{"compound": "Bi(0001) deposited on Al-ended V₂AlC(0001)", "method": "r2SCAN+rVV10", "effective work of adhesion min(W_sep, 2γ_metal) [J m-2]": 0.51}
{"compound": "Bi(0001) deposited on MoN(101̄1)", "method": "r2SCAN+rVV10", "effective work of adhesion min(W_sep, 2γ_metal) [J m-2]": 0.48}
{"compound": "Sr(111) deposited on B-ended HfB₂(0001)", "method": "r2SCAN+rVV10", "effective work of adhesion min(W_sep, 2γ_metal) [J m-2]": 0.97}
{"compound": "Zn(0001) deposited on C54-type TiSi₂(010)", "method": "r2SCAN+rVV10", "effective work of adhesion min(W_sep, 2γ_metal) [J m-2]": 1.32}